formula & symmetry & system & theory & result \\
\hline
ordered GaAs$_{0.5}$Sb$_{0.5}$ & P3m1, #156 & +2.4% uniaxial strain parallel to [11$\bar{2}$0] & WC & volume per atom 26.1 Å³ per atom \\
CaNa$_4$Sb$_2$ & R$\bar{3}$m, #166 & - & DFT (PBEsol) & elastic stiffness coefficient c$_{13}$ 8.64 GPa; elastic stiffness coefficient c$_{33}$ 48.55 GPa; elastic stiffness coefficient c$_{44}$ 12.95 GPa; Voigt-Reuss-Hill Poisson ratio ν$_{VRH}$ 0.263; v$_L$ (polycrystal) 3.759 km s⁻¹; transverse acoustic velocity v$_T$ in polycrystalline form 2.131 km s⁻¹ \\